WC run on Cd3HgSe3S in Amm2, #38 finished: E_mix (ref. Cd3HgS4 and Cd3HgSe4, both Amm2) = 5.080 meV atom⁻¹